According to r2SCANh, NaLiNb$_2$O$_6$ (space group R3, No. 146) has a calculated largest gap near E$_F$ of 4.435 eV and a calculated energy separation between the highest filled and lowest empty states of 4.435 eV.
When bulk As2Se3 (phase not stated) is measured, the smallest direct gap is 2.0 eV (single crystal, 300 K, optical absorption). At the HSE06@PBE level, a 2D sheet of As$_2$Se$_3$ (space group C2/m, No. 12) (thickness of 2 layers) shows a calculated smallest valence-to-conduction band gap at the same k-point of 1.245 eV.
According to HSE06@PBE, a neutral C-site vacancy (V$_\text{C}$) (site 2 of 5) in ordered Ge$_{0.4}$Si$_{0.6}$C (space group R3m, No. 160) (40-atom simulation cell) has a calculated largest gap near E$_F$ of 1.065 eV and a calculated energy separation between the highest filled and lowest empty states of 1.065 eV.
According to PBEsol, a sheet of Hf2SSe2Te has an E$_{vac}$ − E$_F$ of 4.9 eV.
According to PBE, PbSi$_2$Ge$_3$ (space group I-4m2, No. 119) has a B$_0$ of 56 GPa.
At the r2SCAN level, neutral Te on the Ag site (Te$_\text{Ag}$) in AgInTe$_2$ (space group R-3m, No. 166) (28-atom simulation cell) shows an average outward displacement of the defect's nearest neighbors of 0.067 angstrom and a largest displacement magnitude among host-lattice atoms of 0.111 angstrom.
At the r2SCAN level, the (010) surface of ZrVSe$_4$ (space group Pc, No. 7) (12.6-Å-thick slab) (remark: doubtful: it includes the strain energy of another functional's geometry) shows a γ$_{surf}$ of 0.8 J/m2.
At the SevenNet-l3i5+D3(BJ) (machine-learned potential) level, MgGeN$_2$ (space group P3m1, No. 156) shows an atomic volume of 12 Å³/atom.
According to PBE, WSiC$_2$ (space group P6$_3$mc, No. 186) has an average DOS within approximately ±0.4 eV of the Fermi level of 0.449 states/eV per atom.
At the LDA level, the (010) surface of ordered Ge$_{2.5}$Si$_{1.5}$C (space group Cm, No. 8) (7.3-Å-thick slab) shows a calculated band gap of 0.3 eV.
At the PBEsol level, Ti2CO (space group R-3m) shows a formation energy from the elements of -1.9 eV atom⁻¹.
At the PBEsol level, a (100) thin film of Hf$_2$Pd (thickness ~8 Å, Hg replacing the outermost Pd atoms) shows an average DOS within approximately ±0.2 eV of the Fermi level of 1.044 states/eV per atom.